Computed values

Crystal  System  Functional  Remark  Result
Ga-Zn-O in the amorphous phase (Ga:Zn at. ratio 2:1)  O atom (neighbours Ga at 1.83 Å (which has 4 O), Zn at 1.96 Å (4 O), Zn at 2.00 Å (4 O)), defect-free quenched configuration #4, spectral broadening 1 eV, measured ZnO peak used as the energy calibration standard  r2SCAN with a full core hole  not checked against measurements; a learned potential made the glass  peak cross-section of the O K-edge absorption (1st of 2 peaks) 1.26 Mb; peak cross-section of the O K-edge absorption (2nd of 2 peaks) 0.84 Mb
amorphous In-Ga-Zn oxide (In:Ga:Zn = 2:3:1)  O atom (neighbours Ga at 1.90 Å (which has 5 O), Ga at 1.99 Å (5 O), In at 2.22 Å (6 O), In at 2.37 Å (6 O)), defect-free, quenched sample 2, 1 eV broadening, energy scale calibrated to ZnO's measured peak  r2SCAN with a full core hole  not checked against measurements; a learned potential made the glass  peak cross-section of the O K-edge absorption (1st of 3 peaks) 1.77 Mb; peak cross-section of the O K-edge absorption (2nd of 3 peaks) 0.68 Mb; peak cross-section of the O K-edge absorption (3rd of 3 peaks) 0.68 Mb
In-Ga-O in the amorphous phase (In:Ga at. ratio 1:5)  O atom (neighbours Ga at 1.86 Å (which has 4 O), Ga at 1.94 Å (6 O), In at 2.13 Å (6 O)), defect-free quenched configuration #8, spectral broadening 1 eV, measured ZnO peak used as the energy calibration standard  r2SCAN with half a core hole  not checked against measurements; a learned potential made the glass  peak cross-section of the O K-edge absorption (1st of 4 peaks) 0.81 Mb; peak cross-section of the O K-edge absorption (2nd of 4 peaks) 1.20 Mb; peak cross-section of the O K-edge absorption (3rd of 4 peaks) 0.48 Mb; peak cross-section of the O K-edge absorption (4th of 4 peaks) 0.43 Mb
In-Ga-O in the amorphous phase (In:Ga at. ratio 1:1)  O atom (neighbours Ga at 1.95 Å (which has 6 O), Ga at 2.00 Å (5 O), Ga at 2.02 Å (5 O), In at 2.33 Å (6 O)), defect-free quenched configuration #5, spectral broadening 1 eV, measured ZnO peak used as the energy calibration standard  LAK with a full core hole on r2SCAN geometries  not checked against measurements; a learned potential made the glass  peak cross-section of the O K-edge absorption (1st of 3 peaks) 1.18 Mb; peak cross-section of the O K-edge absorption (2nd of 3 peaks) 0.72 Mb; peak cross-section of the O K-edge absorption (3rd of 3 peaks) 0.91 Mb
InGaZnO4 (amorphous, low density, 5.53 g/cm³)  O atom (neighbours Ga at 1.81 Å (which has 4 O), In at 2.11 Å (6 O), In at 2.34 Å (5 O); 3.36 Å from the defect) at an O vacancy (charge +2; the missing O was bonded to 1 Ga and 2 Zn; nearest metals Zn at 2.3 Å, Ga at 2.3 Å, Ga at 3.0 Å, Zn at 3.2 Å and Ga at 3.8 Å), 1 eV broadening, energies calibrated against the measured ZnO peak  LAK with a full core hole on r2SCAN geometries  not checked against measurements; a learned potential made the glass; includes a lasting rearrangement of the glass  peak cross-section of the O K-edge absorption (1st of 3 peaks) 1.15 Mb; peak cross-section of the O K-edge absorption (2nd of 3 peaks) 0.63 Mb; peak cross-section of the O K-edge absorption (3rd of 3 peaks) 0.41 Mb
amorphous oxide with a metal composition of In:Ga:Zn = 3:2:1  O atom (neighbours Ga at 1.90 Å (which has 5 O), Zn at 1.93 Å (4 O), Zn at 1.97 Å (5 O), In at 2.64 Å (5 O); 2.66 Å from the defect) at an O vacancy (charge +2; the missing O was bonded to 2 In, 1 Ga and 1 Zn; nearest metals In at 2.4 Å, In at 2.5 Å, Ga at 2.6 Å, Zn at 2.9 Å and Zn at 3.0 Å), 1 eV broadening, energies calibrated against the measured ZnO peak  LAK with a full core hole on r2SCAN geometries  not checked against measurements; a learned potential made the glass  peak cross-section of the O K-edge absorption (1st of 3 peaks) 1.33 Mb; peak cross-section of the O K-edge absorption (2nd of 3 peaks) 0.51 Mb; peak cross-section of the O K-edge absorption (3rd of 3 peaks) 0.70 Mb
In-Zn-O in the amorphous phase (In:Zn at. ratio 5:1)  O atom (of a hydroxyl; neighbours In at 2.23 Å (which has 5 O), In at 2.23 Å (5 O), In at 2.27 Å (6 O); H at 0.988 Å; 0.99 Å from the defect) at interstitial H (charge +1; as a hydroxyl; nearest metals In at 2.6 Å, In at 2.8 Å, In at 2.9 Å, In at 2.9 Å and In at 3.1 Å), 1 eV broadening, energies calibrated against the measured ZnO peak  r2SCAN with half a core hole  not checked against measurements; a learned potential made the glass  peak cross-section of the O K-edge absorption (1st of 3 peaks) 0.75 Mb; peak cross-section of the O K-edge absorption (2nd of 3 peaks) 1.28 Mb; peak cross-section of the O K-edge absorption (3rd of 3 peaks) 0.54 Mb
Ga-Zn-O in the amorphous phase (Ga:Zn at. ratio 1:2)  mean spectrum of 8 random O atoms, defect-free quenched configuration #6, spectral broadening 1 eV, measured ZnO peak used as the energy calibration standard  r2SCAN with half a core hole  not checked against measurements; a learned potential made the glass  peak cross-section of the O K-edge absorption (the only peak) 1.16 Mb
In-Zn-O in the amorphous phase (In:Zn at. ratio 1:5)  O atom (neighbours Zn at 2.00 Å (which has 4 O), Zn at 2.11 Å (4 O), In at 2.15 Å (6 O), In at 2.21 Å (5 O)), defect-free quenched configuration #5, spectral broadening 1 eV, measured ZnO peak used as the energy calibration standard  r2SCAN with half a core hole  not checked against measurements; a learned potential made the glass  peak cross-section of the O K-edge absorption (1st of 3 peaks) 0.77 Mb; peak cross-section of the O K-edge absorption (2nd of 3 peaks) 0.75 Mb; peak cross-section of the O K-edge absorption (3rd of 3 peaks) 1.32 Mb
In-Ga-O in the amorphous phase (In:Ga at. ratio 2:1)  mean spectrum of 8 random O atoms, defect-free quenched configuration #6, spectral broadening 1 eV, measured ZnO peak used as the energy calibration standard  LAK with a full core hole on r2SCAN geometries  not checked against measurements; a learned potential made the glass  peak cross-section of the O K-edge absorption (1st of 2 peaks) 0.96 Mb; peak cross-section of the O K-edge absorption (2nd of 2 peaks) 0.72 Mb
In-Zn-O in the amorphous phase (In:Zn at. ratio 1:2)  O atom (neighbours Zn at 1.96 Å (which has 4 O), Zn at 1.97 Å (4 O), Zn at 1.99 Å (4 O), Zn at 2.04 Å (4 O)), sample from quench run 2, no defects, structurally rearranged to lower energy, line broadening of 1 eV, absolute energy scale set by the measured peak of ZnO  r2SCAN with half a core hole  not checked against measurements; a learned potential made the glass  peak cross-section of the O K-edge absorption (1st of 2 peaks) 1.23 Mb; peak cross-section of the O K-edge absorption (2nd of 2 peaks) 0.73 Mb
amorphous oxide with a metal composition of In:Ga:Zn = 1:4:1  O atom (of a hydroxyl; neighbours Ga at 1.91 Å (which has 4 O), Zn at 2.19 Å (4 O), In at 2.37 Å (6 O); H at 0.989 Å; 0.99 Å from the defect) at interstitial H (charge +1; as a hydroxyl; nearest metals Ga at 2.3 Å, Zn at 2.3 Å, Ga at 2.4 Å, Ga at 2.5 Å and In at 2.8 Å), 1 eV broadening, energies calibrated against the measured ZnO peak  r2SCAN with a full core hole  not checked against measurements; a learned potential made the glass  peak cross-section of the O K-edge absorption (1st of 3 peaks) 1.16 Mb; peak cross-section of the O K-edge absorption (2nd of 3 peaks) 1.27 Mb; peak cross-section of the O K-edge absorption (3rd of 3 peaks) 1.34 Mb